Compound & Space group & Case & Functional & Remark & Result \\
\hline
Zr$_3$Ru & Immm, No. 71 & - & optB88-vdW & - & density of states within about 0.2 eV of the Fermi level 1.012 states/eV per atom; mean Fermi velocity 3.451 10⁵ m/s \\
LaNiAl$_4$Ge$_2$ & R$\bar{3}$m, No. 166 & - & r2SCAN+rVV10 & - & density of states within about 0.2 eV of the Fermi level 0.197 states/eV per atom \\
ordered Zr$_{0.25}$Hf$_{0.75}$N & I4/mmm, No. 139 & in the unit cell of ZrTi$_3$N$_4$ & r²SCAN & - & density of states within about 0.2 eV of the Fermi level 0.252 states/eV per atom \\
HfMo & Fd$\bar{3}$m, No. 227 & - & HISS & - & density of states within about 0.2 eV of the Fermi level 0.760 states/eV per atom; mean Fermi velocity 6.620 10⁵ m/s \\
ZrNbAl & P63/mmc & - & PBEsol+SOC & - & density of states within about 0.2 eV of the Fermi level 0.460 states/eV per atom \\
PdIn & Pm-3m & -1% biaxial strain in the (111) plane & r2SCAN+rVV10 & - & density of states within about 0.2 eV of the Fermi level 0.305 states/eV per atom; mean Fermi velocity 11.27 10⁵ m/s; energy relative to the unstrained cell 2.197 meV/atom; mean in-plane stress, positive in tension -2.336 GPa \\
2H-NbS$_2$ & P6$_3$/mmc, No. 194 & biaxially strained by +2.4% in the (0001) plane & GFN1-xTB (tight binding) & doubtful: it relaxed to a cell whose proportions differ from the given one's by over 8% & density of states within about 0.2 eV of the Fermi level 1.537 states/eV per atom; energy relative to the unstrained cell 9.043 meV/atom; mean in-plane stress, positive in tension 3.206 GPa \\
ordered LaSe$_{0.75}$S$_{0.25}$ & Pm$\bar{3}$m, No. 221 & - & r²SCAN & doubtful: the k-mesh, or the interpolation on it, may be too coarse & density of states within about 0.2 eV of the Fermi level 0.527 states/eV per atom \\